At the hybrid DFT (HSE06) level, a (100) slab of GaRuV in I4mm, no. 107 (10.5 Å film) (remark: doubtful: it includes the strain energy of another functional's geometry) shows a specific surface energy of 2.31 J m-2.
According to MACE-MPA-0 (machine-learned potential), a Zn substitutional on Ga (site 2 of 2) in GaIn3O6 in R-3, no. 148 (1 in 4) has a substitutional energy of 1.94 eV.
According to DFT (PBEsol), a neutral H interstitial in BaGe2PdRh in I-4m2, no. 119 (25-atom cell, from the pure elements) has a ΔE_f of 0.29 eV.
At the DFT (r2SCAN) level, In substituting for Sn in Zr5Sn3Si in P63/mcm (1 in 12) shows a substitutional energy of 0.69 eV.
At the DFT (r2SCAN) level, the (101) surface of Ba2CaCu2ZnO6 in P4/mmm (11.0 Å film) (remark: doubtful) shows a WF of 3.29 eV.
At the DFT-LDA level, the (110) surface of Sc2IrPt in P4/mmm (6.8 Å film) (remark: doubtful) shows a density of states N(E) averaged over approximately E_F ± 0.2 eV of 0.618 states/eV per atom.
At the DFT (PBEsol) level, a neutral vacant Zn site (13-fold site) in Ag2NiZn5 in I4/mmm, no. 139 (32-atom cell, from the pure elements) shows a ΔE_f of 0.17 eV.
According to hybrid DFT (HSE06), a (100)-cut slab of AgAu6In2 (about 9 Å thick, with Sn for the outermost In) has a density of states N(E) averaged over approximately E_F ± 0.2 eV of 0.292 states/eV per atom.
According to DFT (PBEsol), a (11-20) slab of CrMoN4Ta2 in P-6m2, no. 187 (5.7 Å film) (remark: doubtful) has a WF of 3.95 eV.
According to hybrid DFT (HSE06), the (001) surface of CsAu2F7 in C2/c (9.4 Å film) has a specific surface energy of 0.07 J m-2.
At the r2SCAN+rVV10 level, MoReSe6Ta in Cm, no. 8 shows a cell volume per atom of 20.9 A^3/atom.
At the WC level, a (110) slab of FeHfMgSc in P4mm, no. 99 (8.6 Å film) shows a density of states N(E) averaged over approximately E_F ± 0.2 eV of 0.754 states/eV per atom.